DFT results

R-niobium pentoxide, temperature: 80 by Boltzmann equation in r²SCAN => average lattice thermal conductivity at 80 K from the Boltzmann transport equation with r2SCAN 57.70 W/(m K), lowest directional κL at 80 K (r2SCAN, phonon BTE) 46.18 W/(m K), κL,max/κL,min at 80 K (r2SCAN, BTE) 1.47, mean relative spectral width of the phonon modes at 80 K from Boltzmann transport theory at the r²SCAN level 0.33 %, fraction of the phonon thermal conductivity carried by interband tunneling at 80 K (r2SCAN BTE) 0.05 %